Calculated properties

| Formula | Symmetry | Functional | Result |
|---|---|---|---|
| intermetallic Y2FeAl3 | R-3m, rhombohedral | r2SCAN | cell volume per atom 19.4 Å3/atom |
| Ti6InGaN2 (titanium indium gallium nitride) | Fm-3m, cubic | r2SCAN | total magnetic moment per atom 0.00 μB per atom |
| intermetallic TiCoBe2 | F-43m, cubic | r2SCAN | max. atomic moment 1.14 Bohr magnetons; net magnetization 0.00 T; abs((N_↑ − N_↓)/(N_↑ + N_↓)) at E_F 0.0 %; energy by which FM order is favored over the best competing order -30 meV per magnetic atom |
| U2PtC2 (uranium platinum carbide) | I4/mmm, tetragonal | r2SCAN+rVV10 | cell volume per atom 15.7 Å3/atom |